DFT results

Crystal; Symmetry; System; Method; Remark; Largest spin moment on one atom [μB]
HfO3Sr; No. 63; Ru_Sr (4-fold site), 1 out of 8; DFT (PBEsol); doubtful; 2.608